DFT results

AgLuS2 (I41md) was studied in PET-MAD, in a cluster expansion on structures that the potential relaxed and DFT didn't, where its disordering temperature T_dis (MLIP-CE) equals 954 K, its temperature for complete loss of chemical long-range order from an MLIP cluster expansion (CE) equals 994 K, its antisite fraction at 1000 K from an MLIP-based cluster expansion equals 50 % and its ordering energy ΔE_ord (CE trained on ML potential energies) equals 51 meV per atom.